Calculations on an O atom (neighbours In at 2.15 Å (which has 5 O), In at 2.21 Å (6 O), In at 2.26 Å (6 O), In at 2.45 Å (5 O)) in amorphous In-Zn-O with In:Zn = 1:1 (non-defective cell, melt-quench realization 2, spectrum broadened by 1 eV, photon energies calibrated using the experimental ZnO peak) with LAK with a full core hole on r2SCAN geometries (remark: not checked against measurements; a learned potential made the glass) yield a maximum cross-section σ_max of the 1st of 3 O K-edge absorption peaks of 0.96 Mb, a X-ray absorption cross-section σ at the 2nd of 3 O K-edge peaks of 0.91 Mb and an O K-edge absorption cross section at the 3rd of 3 peaks of 0.35 Mb.

Calculations on an O atom (neighbours Ga at 1.81 Å (which has 4 O), Zn at 1.86 Å (3 O), Zn at 2.03 Å (4 O); 3.14 Å from the defect) at an O vacancy (charge 0; the missing O was bonded to 1 In, 1 Ga and 1 Zn; nearest metals In at 1.6 Å, Ga at 1.7 Å, Zn at 2.2 Å, Zn at 3.0 Å and Ga at 3.6 Å) in am-InGaZnO4 (spectral broadening 1 eV, measured ZnO peak used as the energy calibration standard) with r2SCAN with a full core hole (remark: not checked against measurements; a learned potential made the glass) yield a maximum cross-section σ_max of the 1st of 2 O K-edge absorption peaks of 1.04 Mb and a X-ray absorption cross-section σ at the 2nd of 2 O K-edge peaks of 0.45 Mb.